Q: What does RPBE give for diffusion of the Cu self-interstitial along the metastable form of the Σ5 (310)[001] symmetric tilt grain boundary in θ-CuAl2 (remark: not checked against measurements; metastable, as the host can rebuild around the defect)?
A: The energy of the defect at the boundary minus that of the same defect in bulk CuAl2 is -1.03 eV.